Calculated properties

Cd1 Zn5 (space group P-6m2)
functional: PBEsol
magnetic moment per atom: 0.0 μ_B/atom

Al1 Hg1 S2 (space group P-1)
functional: r²SCAN+rVV10
magnetic moment per atom: 0.0 μ_B/atom

C1 Lu4 N2 Sn1 (space group P3m1)
functional: PBE
magnetic moment per atom: 0.0 μ_B/atom

Ag3 Cs1 S4 Ti1 (space group P-43m)
functional: r²SCAN+rVV10
magnetic moment per atom: 0.0 μ_B/atom

K4 O1 Sb2 Sr2 (space group I4/mmm)
functional: r2SCAN
magnetic moment per atom: 0.0 μ_B/atom

Ag3 Cs3 Sb2 (space group R-3m)
functional: PBE
magnetic moment per atom: 0.0 μ_B/atom

Pb1 S2 Sr1 (space group R-3m)
functional: r²SCAN+rVV10
magnetic moment per atom: 0.0 μ_B/atom

CdCl2 (cadmium chloride) (space group R-3m)
functional: r²SCAN+D4
magnetic moment per atom: 0.0 μ_B/atom

As1 Cl2 Si1 (space group C2/m)
functional: r²SCAN+D4
magnetic moment per atom: 0.0 μ_B/atom

CsCl-type LaMg
functional: r2SCAN
magnetic moment per atom: 0.0 μ_B/atom

Cd1 H6 Ru1 Sr1 (space group F-43m)
functional: r2SCAN
magnetic moment per atom: 0.0 μ_B/atom

BiCl3 (bismuth chloride) (space group R-3c)
functional: r²SCAN+D4
magnetic moment per atom: 0.0 μ_B/atom